DFT results

Calculations on a single Ag adatom on Al(111) under 3% of biaxial compression with r2SCAN+rVV10 in VASP (remark: not checked against measurements) yield a minimum activation energy for surface diffusion by hopping of 0.072 eV.
With r2SCAN+rVV10, we obtain for a single Cu adatom on a single pseudomorphic layer of Ru on W(110) (remark: not checked against measurements; the search for paths was incomplete; a lower route may have been missed; the slab's magnetism may be an artefact; the clean slab's structure differs between functionals; the added element's arrangement is assumed) a minimum activation energy for surface diffusion by hopping of 0.708 eV and a surface exchange barrier of 0.986 eV.
With r2SCAN+rVV10, we obtain for a Mn adatom on Cu(110) (remark: this method missed its lab check on barriers) a minimum activation energy for surface diffusion by hopping of 0.140 eV, an adatom migration barrier for hopping in the second most favourable direction of 1.063 eV and a surface exchange barrier of 0.248 eV.
Calculations on a Ni adatom on bare InP(110) with r2SCAN+rVV10 (remark: this method missed its lab check on barriers; the adatom is metastable, as it's lower once it enters or rearranges the surface; it lies within the top layers, so is no ordinary adatom) yield a minimum activation energy for surface diffusion by hopping of 0.563 eV and an adatom migration barrier for hopping in the second most favourable direction of 1.486 eV.
With r2SCAN+rVV10, we obtain for a S adatom on Hf(0001) (remark: this method missed its lab check on barriers; the slab's magnetism may be an artefact) a minimum activation energy for surface diffusion by hopping of 0.298 eV.
Calculations on a single Mo adatom on two layers of pseudomorphic Co on Rh(111) with DFT-PBEsol (remark: not checked against measurements; a lower route may have been missed; it's partly embedded in the top layer; functionals disagree on its spin; the added element's arrangement is assumed) yield a minimum activation energy for surface diffusion by hopping of 0.671 eV and a surface exchange barrier of 0.571 eV.
Calculations on a lone Ti adatom on 3% biaxially compressed Ag(111) with RPBE (remark: not checked against measurements) yield a minimum activation energy for surface diffusion by hopping of 0.002 eV.
Calculations on a single H adatom on bare CoSi2(111), ending in a Si-Co-Si trilayer with RPBE (remark: the same calculation in r2SCAN+rVV10 missed its lab check on barriers) yield a minimum activation energy for surface diffusion by hopping of 0.531 eV.